DFT results

* Si: the Si(001) surface with 1 B and 1 C added, structure 6e8821: PBEsol E_rel (start = 0) -1.14 eV